Q: What does HSE06 give for interstitial hydrogen close to the interface of m-HfO2(001) with amorphous SiO2 (1.5 Å into the amorphous SiO2 from interface 1, bonded to 1 O at charge +1, bonded to 1 Si at charge -1) (remark: one site in one model; the H stays a proton, with its electrons on the stack's own atoms; this method missed its lab check)?
A: The isotropic Hf-177 hyperfine coupling of the atom with the most spin (charge state 0) is -33.6 MHz.

Task: estimate the HSE06 result for a single oxygen vacancy near the interface between (100)-oriented orthorhombic Hf0.5Zr0.5O2 and the amorphous Al2O3 beneath it (0.0 Å into the amorphous Al2O3 from interface 1, at a site bonded to 2 Al + 1 Hf + 1 Zr) (remark: one site in one model; this method missed its lab check).
Answer: isotropic Hf-177 hyperfine coupling of the atom with the most spin (charge state +1) 199.5 MHz

Task: estimate the HSE06 result for near-interfacial oxygen vacancy in the HfO2/Si(001) system (3.2 Å into the amorphous HfO2 from interface 2, the lower (001) face of Si against HfO2, at a site bonded to 3 Hf) (remark: one site in one model; this method missed its lab check).
Answer: isotropic Hf-177 hyperfine coupling of the atom with the most spin (charge state +1) 208.7 MHz

Q: What does HSE06 give for V_O near an interface of HfO2/SiO2/Si(001) (0.1 Å into the amorphous HfO2 from interface 2, the first interface of SiO2 with HfO2, at a site bonded to 2 Hf + 1 Si) (remark: one site in one model; the defect moves or rebonds away from this site; this method missed its lab check)?
A: The isotropic Hf-177 hyperfine coupling of the atom with the most spin (charge state +1) is 377.1 MHz.

Q: What does HSE06+D3(BJ) give for an O vacancy in the near-interface region of amorphous HfO2 on a single MoS2 layer (4.2 Å into the amorphous HfO2 from interface 1, at a site bonded to 3 Hf) (remark: one site in one model; this method missed its lab check)?
A: The isotropic Hf-177 hyperfine coupling of the atom with the most spin (charge state +1) is 184.5 MHz.